compound & symmetry & system & method & remark & result \\
\hline
Zr3Zn3N & Fd-3m & dilute Ta solute & r2SCAN & it replaces Zr & enthalpy of solution at saturation 0.34 eV; change in volume on solute incorporation -3.7 Å³ per solute atom \\
rutile SnO$_{2}$ & - & Ga$_{\mathrm{Sn}}$–N$_{\mathrm{O}}$ complex & r2SCAN & - & association energy for Ga$_{\mathrm{Sn}}$ (q = -1) + N$_{\mathrm{O}}$ (q = 0) → (Ga$_{\mathrm{Sn}}$–N$_{\mathrm{O}}$) (q = -1) (> 0 is attractive) 0.11 eV \\
(10$\bar{1}$0)-oriented BaSb$_{2}$O$_{6}$ surface & P$\bar{3}$1m & terminated by half a layer of BaO$_{2}$, with Sb beneath, from the bulk band edges & r2SCAN & - & conduction band minimum below the vacuum level 3.2 eV \\
lanthanum platinum germanide LaPtGe & I4$_{1}$md & (001) face, Pt-terminated, with Ge beneath & r2SCAN & - & E$_{vac}$ − E$_{F}$ 4.6 eV \\